First-principles data

Within PBEsol, AlCuPtRu (Pmmm) (at p = 9 GPa) is found to have a density of states within about 0.2 eV of the Fermi level of 0.741 states/eV per atom.